Q: What does LDA give for Ca3NSi (Pm-3m)?
A: The incompressibility is 68 GPa.